Q: What does RPBE//rev-vdW-DF2 give for the reaction RuOF3* → RuOF2* + F* on Ru(0001) (remark: this method puts whole depositions too far uphill)?
A: The ΔrE for separately adsorbed species is -0.17 eV.